Computed values

HSE06 on r2SCAN geometries gives an In atom (neighbours O at 2.08, 2.10, 2.13, 2.19 and 2.31 Å; nearest metal Ga at 3.03 Å; 5.51 Å from the defect) at an O vacancy holding one H (charge 0; as H on metal; the missing O was bonded to 1 In and 2 Ga; nearest metals Ga at 1.8 Å, Ga at 2.0 Å, In at 2.5 Å, In at 2.6 Å and Ga at 3.5 Å) in amorphous multicomponent oxide with In, Ga and Zn cations in a mole ratio of 2:3:1 (remark: not checked against measurements; a learned potential made the glass; it may ionize in a larger cell; this method's Ga and In couplings were 30 to 70% too small in two measured radicals; the isotropic part lacks core polarization; this form is never the stable one in HSE06) a Fermi contact term for ¹¹⁵In of 323 MHz, a principal hyperfine parameter Aii of ¹¹⁵In (smallest in magnitude) of 320 MHz, a ¹¹⁵In hyperfine coupling tensor principal component (intermediate in magnitude) of 320 MHz and a largest-magnitude eigenvalue of the In-115 hyperfine matrix of 328 MHz.